Computed values

formula; space group; system; theory; result; measured
2H-silicon carbide; P63mc, hexagonal; -0.75% uniaxial strain parallel to [11-20]; DFT (PBEsol); "directionally averaged hole effective mass (harmonic mean) 0.705 mₑ; strain energy 0.887 meV atom⁻¹; σ (uniaxial, tension positive) -3.634 GPa"; unstrained SiC (6H, P63mc): hole mass = 1 m_e
ferric titanate; Cmc21, orthorhombic; -3% uniaxial strain parallel to [100]; DFT (PBE); "directionally averaged hole effective mass (harmonic mean) 1.334 mₑ; maximum atom-resolved spin moment 3.868 Bohr magnetons; strain energy 5.024 meV atom⁻¹; σ (uniaxial, tension positive) -4.447 GPa"; -